Simulation summary

Crystal & Case & Method & Remark & Result \\
\hline
fluorinated anatase TiO$_{2}$(101) (10.3 F nm⁻²) & reaction Ti* + F* + HCl(g) → TiCl* + HF(g) at a top Ti atom (originally bonded to 4 O and 2 F), 1.16 nm² surface cell & rev-vdW-DF2//r2SCAN+rVV10 & not checked against measurements & reaction energy ΔE for taking up the ligand 0.18 eV \\
polar orthorhombic Hf$_{0.5}$Zr$_{0.5}$O$_{2}$ with Ce substituting for 12.5% of the cations & (111) film, +2% epitaxial strain, one Hf$_{14}$Zr$_{14}$Ce$_{4}$O$_{64}$ SQS supercell & HSE06 on r2SCAN+rVV10 geometries & not checked against measurements & calculated electronic band gap (counting any defect levels) 3.74 eV \\